DFT results

* gaseous Fe(C4H6)(CO)3⁻, doublet, rearranged, anion of: (butadiene)tricarbonyliron: ωB97X-D3(BJ) Hirshfeld charge on the Fe atom -0.07 e, Hirshfeld spin population on the Fe atom 0.99
* gaseous Fe(C6H6)⁻, quartet, anion of: (benzene)iron: ωB97X-D3(BJ) (remark: a ground state's spin is unsure) Hirshfeld charge on the Fe atom -0.36 e, Hirshfeld charge on the benzene ligand -0.64 e, Hirshfeld spin population on the Fe atom 3.35, Hirshfeld spin population on the benzene ligand -0.34
* gaseous FeBr(CO)2⁺, quintet, cation of: bromodicarbonyliron: ωB97X-D3(BJ) Hirshfeld charge on the Fe atom 0.51 e, Hirshfeld charge on the Br atom -0.06 e, Hirshfeld charge on each carbonyl ligand 0.28 e, Hirshfeld spin population on the Fe atom 3.56, Hirshfeld spin population on the Br atom 0.32, Hirshfeld spin population on each carbonyl ligand 0.06
* gaseous FeS2, name: iron disulfide: ωB97X-D3(BJ) (remark: a ground state's spin is unsure) Hirshfeld charge on the Fe atom 0.38 e, Hirshfeld charge on each S atom -0.19 e, Hirshfeld spin population on the Fe atom 3.47, Hirshfeld spin population on each S atom -0.73
* gaseous FeF(CO)4⁺, quintet, cation of: tetracarbonylfluoroiron: ωB97X-D3(BJ) (remark: a ground state's spin is unsure) Hirshfeld charge on the Fe atom 0.39 e, Hirshfeld charge on the F atom -0.27 e, least positive Hirshfeld charge on one carbonyl ligand 0.20 e, most positive Hirshfeld charge on one carbonyl ligand 0.24 e, Hirshfeld spin population on the Fe atom 3.56, Hirshfeld spin population on the F atom 0.25
* gaseous FeF2(CO)⁻, quartet, anion of: carbonyldifluoroiron: ωB97X-D3(BJ) Hirshfeld charge on the Fe atom 0.23 e, Hirshfeld charge on each F atom -0.45 e, Hirshfeld charge on the carbonyl ligand -0.33 e, Hirshfeld spin population on the Fe atom 3.25, Hirshfeld spin population on each F atom 0.09, Hirshfeld spin population on the carbonyl ligand -0.42
* gaseous FeCp(SiH3)(CO)2, name: dicarbonyl(cyclopentadienyl)(silyl)iron: ωB97X-D3(BJ) Hirshfeld charge on the Fe atom -0.03 e, Hirshfeld charge on the cyclopentadienyl ligand 0.15 e, Hirshfeld charge on the silyl ligand -0.11 e, Hirshfeld charge on each carbonyl ligand -0.01 e
* gaseous FeF2, name: iron difluoride: ωB97X-D3(BJ) Hirshfeld charge on the Fe atom 0.65 e, Hirshfeld charge on each F atom -0.33 e, Hirshfeld spin population on the Fe atom 3.74, Hirshfeld spin population on each F atom 0.13
* gaseous Fe(O2CH)2⁺, sextet, cation of: bis(formato)iron: ωB97X-D3(BJ) Hirshfeld charge on the Fe atom 0.91 e, Hirshfeld charge on each formato ligand 0.05 e, Hirshfeld spin population on the Fe atom 4.19, Hirshfeld spin population on each formato ligand 0.41
* gaseous FeF(CO), name: carbonylfluoroiron: ωB97X-D3(BJ) Hirshfeld charge on the Fe atom 0.42 e, Hirshfeld charge on the F atom -0.38 e, Hirshfeld charge on the carbonyl ligand -0.04 e, Hirshfeld spin population on the Fe atom 3.12, Hirshfeld spin population on the F atom 0.03, Hirshfeld spin population on the carbonyl ligand -0.15
* gaseous Fe(OH)2, name: dihydroxoiron: ωB97X-D3(BJ) Hirshfeld charge on the Fe atom 0.55 e, Hirshfeld charge on each hydroxo ligand -0.28 e, Hirshfeld spin population on the Fe atom 3.70, Hirshfeld spin population on each hydroxo ligand 0.15
* gaseous FeI2, name: iron diiodide: ωB97X-D3(BJ) Hirshfeld charge on the Fe atom 0.39 e, Hirshfeld charge on each I atom -0.19 e, Hirshfeld spin population on the Fe atom 3.72, Hirshfeld spin population on each I atom 0.14
* gaseous FeCpCl(CO)2, name: dicarbonylchloro(cyclopentadienyl)iron: ωB97X-D3(BJ) Hirshfeld charge on the Fe atom 0.05 e, Hirshfeld charge on the cyclopentadienyl ligand 0.16 e, Hirshfeld charge on the Cl atom -0.32 e, Hirshfeld charge on each carbonyl ligand 0.06 e